formula, symmetry, method, result
Co1 Mn1 Ru1 Sc1, F-43m, r2SCAN, density 7.44 g/cm³; cohesive energy 4.80 eV/atom; states at Fermi level 0.537 per eV per atom
La2CuPtO6, P21/c, r2SCAN, density 8.33 g/cm³; energy above competing phases 8 meV/atom; cohesive energy 5.71 eV/atom
Po1 Te1, P3221, r²SCAN+rVV10, density 7.81 g/cm³; energy above competing phases -3 meV/atom; cohesive energy 2.50 eV/atom
Ba2 Be1 Cd1 Te4, I-42m, r²SCAN+rVV10, density 5.99 g/cm³; energy above competing phases 102 meV/atom; cohesive energy 3.66 eV/atom
CaBiO2I, Cmcm, PBE, density 6.05 g/cm³; energy above competing phases -62 meV/atom; cohesive energy 4.21 eV/atom
Br6 Mg2 Th1, P3m1, r²SCAN+rVV10, density 5.02 g/cm³; cohesive energy 3.79 eV/atom
Ni1 Sr8 Y1, P-3m1, r2SCAN, density 2.89 g/cm³; cohesive energy 2.37 eV/atom; states at Fermi level 0.66 per eV per atom
Fe2 O6 Y1, P-31m, r²SCAN+U, density 4.82 g/cm³; energy above competing phases 134 meV/atom